{"compound": "bare W(110)", "system": "reaction C8H20NSi* → CH2* + C7H18NSi* at a full inhibitor layer of butyl(dimethylamino)dimethylsilane (bound by SiMe2(nBu)(NMe2) → SiC8H20N* + ½ H2; 2.0 per nm²), 1.48 nm² cell", "method": "transition-state theory on optB88-vdW//r²SCAN+rVV10", "remark": "r2SCAN+rVV10 missed its lab check on layers' densities and losses; the products may lie far above their lowest places; with estimated vibrations", "log10 of the reverse rate constant in s⁻¹ at 250 °C": 3.8}
{"compound": "Mo (110), bare", "system": "reaction C5H14NSi* → CH2* + C4H12NSi* at a full inhibitor layer of (dimethylamino)trimethylsilane (bound by SiMe3(NMe2) → SiC5H14N* + ½ H2; 2.0 per nm²), supercell area of 1.54 nm²", "method": "transition-state theory on optB88-vdW//r²SCAN+rVV10", "remark": "r2SCAN+rVV10 missed its lab check on layers' densities and losses; the products may lie far above their lowest places; with estimated vibrations", "log10 of the reverse rate constant in s⁻¹ at 250 °C": 8.4}
{"compound": "amorphous MoO3 with 4.1 OH per nm² (a model of molybdenum's native oxide), carrying the product of Ru(cymene)(chd) → Ru(cymene)* + chd", "system": "reaction Ru(cymene)* + H2 → RuH(cymene)* + H* (with that H on an atom that held the fragment), 1.46 nm² periodic slab, gas held at 10 Pa", "method": "transition-state theory on HSE06-D3(BJ)//r²SCAN+rVV10", "remark": "not checked against measurements; a lower path may exist; from a constrained structure, not a true saddle; one patch of a glass that a learned potential made; the precursor's own reaction is doubtful; with estimated vibrations", "log10 of the reverse rate constant in s⁻¹ at 250 °C": 10.2}
{"compound": "non-crystalline HfO2 with 6.7 surface OH groups per square nanometer", "system": "reaction O-H* + MoCl5 → O-MoCl4* + HCl at a full inhibitor layer of acetylacetone (enol) (bound by Hacac + OH* → C5H7O2* + H2O; 3.3 per nm²), 1.19 nm² periodic slab, gas held at 10 Pa", "method": "transition-state theory on rev-vdW-DF2//r²SCAN+rVV10", "remark": "not checked against measurements; a product has no bond to the surface, and might desorb; a surface atom is drawn up, over an unknown barrier; from a constrained structure, not a true saddle; one patch of a glass that a learned potential made; with estimated vibrations", "log10 of the reverse rate constant in s⁻¹ at 400 °C": 3.4}
{"compound": "clean TiN (100) facet", "system": "reaction Mo(CO)6 → Mo(CO)5* + CO* at a full inhibitor layer of ethanol (bound by EtOH → C2H5O* + ½ H2; 6.7 per nm²), 1.78 nm² periodic slab, gas held at 10 Pa", "method": "transition-state theory on rev-vdW-DF2//r²SCAN+rVV10", "remark": "not checked against measurements; from a constrained structure, not a true saddle; with estimated vibrations", "log10 of the reverse rate constant in s⁻¹ at 250 °C": 3.2}
{"compound": "bare cubic TaN(100), distorted", "system": "reaction HfCp(NMe2)3 → Hf(C5H5)(NMe2)2* + NMe2* (HfCp(NMe2)3 = (cyclopentadienyl)tris(dimethylamido)hafnium), 1.54 nm² cell, gas at 10 Pa", "method": "transition-state theory on optB88-vdW//r²SCAN+rVV10", "remark": "r2SCAN+rVV10 missed its lab check on sticking probabilities; a structure isn't fully relaxed; its electronic state is in doubt; the ideal slab's distortion is peculiar to this cell", "log10 of the reverse rate constant in s⁻¹ at 250 °C": 2.6, "decadic logarithm of the reaction probability per incident molecule at 250 °C": 0.0}
{"compound": "Cu (111), bare", "system": "reaction Mo(PhEt)2 → Mo(PhEt)* + PhEt* (Mo(PhEt)2 = bis(ethylbenzene)molybdenum), 1.48 nm² periodic slab, gas held at 10 Pa", "method": "transition-state theory on optB88-vdW//r²SCAN+rVV10", "remark": "r2SCAN+rVV10 missed its lab check on sticking probabilities; a structure isn't fully relaxed; the path was followed in a higher electronic state; the saddle covers only part of the step", "log10 of the reverse rate constant in s⁻¹ at 250 °C": -1.5}
{"compound": "methylated amorphous SiO2 (a model of SiOCH), with 2.8 Si-CH3 and 1.4 OH per nm²", "system": "reaction [C9H17N2]* + Ru(tmm)(CO)3 → [C9H17N2]Ru(tmm)(CO)2* + CO (Ru(tmm)(CO)3 = tricarbonyl(trimethylenemethane)ruthenium) at a full inhibitor layer of 1,3-diisopropylimidazol-2-ylidene (bound by IiPr + H* → C9H17N2*; 0.7 per nm²), 1.45 nm² cell, gas at 10 Pa", "method": "transition-state theory on HSE06-D3(BJ)//r²SCAN+rVV10", "remark": "not checked against measurements; a higher saddle may lie on the way; a product has no bond to the surface, and might desorb; an upper limit; from a constrained structure, not a true saddle; one patch of a glass that a learned potential made; the slab may have a lower form; with estimated vibrations", "log10 of the reverse rate constant in s⁻¹ at 250 °C": 6.7}
{"compound": "Ru (0001), bare", "system": "reaction [C6H9]* + RuO4 → [C6H9]O2RuO2* at a full inhibitor layer of 1-hexyne (bound by BuCCH → C6H9* + ½ H2; 6.3 per nm²), less one molecule per cell,, 1.57 nm² periodic slab, gas held at 10 Pa", "method": "transition-state theory on r²SCAN+rVV10", "remark": "not checked against measurements; from a constrained structure, not a true saddle; the rate leaves out the wait in a deeper state, so may be far too fast; the top may be a constrained point on the way into the layer; with estimated vibrations", "log10 of the reverse rate constant in s⁻¹ at 250 °C": -4.8, "decadic logarithm of the reaction probability per incident molecule at 250 °C": 0.0}
{"compound": "O-Ru(PhEt)(Et-chd·H)* on a-TiO2 (4.1 OH per nm²), formed by reaction of Ru(PhEt)(Et-chd) with O-H*", "system": "reaction Ru(PhEt)(Et-chd·H)* + H2 → RuH(PhEt)(Et-chd·H)* + H* (with that H on an atom that held the fragment), 1.46 nm² periodic slab, gas held at 10 Pa", "method": "transition-state theory on rev-vdW-DF2//r²SCAN+rVV10", "remark": "not checked against measurements; a lower path may exist; a product has no bond to the surface, and might desorb; one patch of a glass that a learned potential made; other bonds change too; the precursor's own reaction is doubtful; with estimated vibrations", "log10 of the reverse rate constant in s⁻¹ at 250 °C": 1.6}
{"compound": "non-crystalline Al2O3 with 7.2 surface OH groups per square nanometer", "system": "reaction C10H23OSi* + H2 → C10H24OSi + H* at a full inhibitor layer of (dimethylamino)dimethyl(octyl)silane (bound by SiMe2(nOct)(NMe2) + H* → SiC10H23* + C2H7N; 2.7 per nm²), 1.11 nm² periodic slab, gas held at 10 Pa", "method": "transition-state theory on optB88-vdW//r²SCAN+rVV10", "remark": "r2SCAN+rVV10 missed its lab check on layers' densities and losses; crowded by its periodic images; one patch of a glass that a learned potential made; the slab has a lower form", "log10 of the reverse rate constant in s⁻¹ at 250 °C": 12.2, "decadic logarithm of the reaction probability per incident molecule at 250 °C": -23.9}
{"compound": "Si(100)-(2×1) with two H per dimer, one on each dimer atom", "system": "reaction Si-H* + MoOCl4 → Si-Cl* + MoHOCl3, 1.18 nm² periodic slab, gas held at 10 Pa", "method": "transition-state theory on rev-vdW-DF2//r²SCAN+rVV10", "remark": "this method missed its lab check on sticking probabilities", "log10 of the reverse rate constant in s⁻¹ at 250 °C": 6.4, "decadic logarithm of the reaction probability per incident molecule at 250 °C": -5.9}
{"compound": "wurtzite CoO(0001) with 5.7 bridging OH per nm² (a model of cobalt's native oxide)", "system": "reaction O-H* + MoO2Cl2 → O-MoO2Cl* + HCl at a full inhibitor layer of 3-hexyne (bound by hexyne + H* → C6H11*; 2.8 per nm²), less one molecule per cell,, 1.40 nm² cell, gas at 10 Pa", "method": "transition-state theory on optB88-vdW//r²SCAN+rVV10", "remark": "not checked against measurements; other bonds change too; this method nearly closes the oxide's gap; with estimated vibrations", "log10 of the reverse rate constant in s⁻¹ at 400 °C": 10.0}
{"compound": "amorphous Si3N4 surface with 4.3 NH2 nm⁻² and 4.3 NH nm⁻²", "system": "reaction [C2H5S2]* + Ru(tmm)(CO)3 → [C2H5S2]Ru(tmm)(CO)2* + CO (Ru(tmm)(CO)3 = tricarbonyl(trimethylenemethane)ruthenium) at a full inhibitor layer of 1,2-ethanedithiol (bound by ethanedithiol + NH2* → C2H5S2* + NH3; 3.4 per nm²), 1.16 nm² periodic slab, gas held at 10 Pa", "method": "transition-state theory on ωB97M-V//r²SCAN+rVV10", "remark": "not checked against measurements; an unconfirmed saddle; its edge-sharing tetrahedra may be unusually reactive; one patch of a glass that a learned potential made; the reference layer relaxed to a lower form; the slab has a lower form; with estimated vibrations", "log10 of the reverse rate constant in s⁻¹ at 250 °C": 1.9, "decadic logarithm of the reaction probability per incident molecule at 250 °C": -14.5}
{"compound": "Rh (111), bare", "system": "reaction MoO2Cl2 → MoO2Cl* + Cl* at a full inhibitor layer of butanethiol (bound by BuSH → C4H9S* + ½ H2; 7.0 per nm²), 0.99 nm² periodic slab, gas held at 10 Pa", "method": "transition-state theory on r²SCAN+rVV10", "remark": "not checked against measurements; a product has no bond to the surface, and might desorb; an inhibitor lifts off the surface, over an unknown barrier; an unconfirmed saddle; includes a rearrangement of the surface; r2SCAN+rVV10's magnetism here may be an artefact; the inhibitors move aside, over an unknown barrier; with estimated vibrations", "log10 of the reverse rate constant in s⁻¹ at 400 °C": 4.6}